[r²SCAN+rVV10] Ag5Ga5Te6S4 in C222: mean atomic volume = 26.3 Å^3/atom
[r²SCAN] LaRh in Cmcm, #63: mean atomic volume = 23.6 Å^3/atom
[r²SCAN] NaAlGe3O8 in Cm: mean atomic volume = 10.3 Å^3/atom
[r²SCAN] Th3ZrO8 in Pm-3m, #221: mean atomic volume = 13.7 Å^3/atom